Simulation summary

[LAK] hexagonal Zr3CN2 in P63/mmc (remark: doubtful: it includes the strain energy of another functional's geometry): energy per atom referenced to the P-6m2 atomic arrangement = -6.749 meV per atom
[MS0] LuScH2Br4 in P-6 (remark: doubtful: it includes the strain energy of another functional's geometry): energy per atom referenced to the P-6m2 atomic arrangement = -0.988 meV per atom
[HSE06] Li2Ba2AsBi in Ama2: energy per atom referenced to the P-6m2 atomic arrangement = -2.212 meV per atom
[r²SCAN] orthorhombic Ca2Cu2AsSb in Pmma: energy per atom referenced to the P-6m2 atomic arrangement = -7.432 meV per atom
[r2SCAN+SOC] orthorhombic La2S2HF in Pmma (remark: doubtful: it includes the strain energy of another functional's geometry): energy per atom referenced to the P-6m2 atomic arrangement = 3.930 meV per atom
[HSE12s] monoclinic ordered Zr2Al0.5In0.5 in Cm (remark: doubtful: it includes the strain energy of another functional's geometry): energy per atom referenced to the P-6m2 atomic arrangement = -5.182 meV per atom